Calculated properties

Task: estimate the MACE-MPA-0 (machine-learned potential) result for Ti2Zr2O (P4/mmm) (-1.6% biaxial strain in the (110) plane).
Answer: energy difference ΔE with respect to the unstrained lattice 6.430 meV atom⁻¹ and mean in-plane stress (negative in compression) -3.914 GPa

Task: estimate the AM05 result for tetragonal AuCu2GaS4 (I-42m) (remark: doubtful: it includes the strain energy of another functional's geometry).
Answer: formation energy from the elements -0.26 eV atom⁻¹

Q: What does rVV10 give for triclinic NiTa2Cl12 (P-1) (-1.2% axial strain in the [100] direction) (remark: doubtful)?
A: The electron effective mass m* is 4.13 mₑ.

Q: What does MACE-MPA-0 (machine-learned potential) give for monoclinic Y6GeTe3Se2 (C2/m)?
A: The frequency of the lowest Γ-point optical mode (negative values denote imaginary frequencies) is 61.45 cm-1.

Q: What does hybrid DFT (HSE06) give for monoclinic CrMnSe4 (C2/m)?
A: The calculated band gap is 0.00 eV.

Task: estimate the PBEsol+DMFT result for monoclinic Hf2CoSi2 (C2/m) (+3% isotropic strain within the (001) plane).
Answer: highest long-lived on-site d-electron moment in the paramagnetic (PM) phase 0.206 μB, max. d-shell μ_inst 1.391 μB and quasiparticle mass renormalization 1.191

Q: What does DFT-PBEsol give for MnFe3Pd3Ni (Pmm2) (+2.4% biaxial strain in the (001) plane, other dimensions held)?
A: The net magnetization is 1.74 μB per atom.

Task: estimate the hybrid DFT (HSE06) result for triclinic Zn2HgTe3 (P1).
Answer: cell volume per atom 27.9 A^3/atom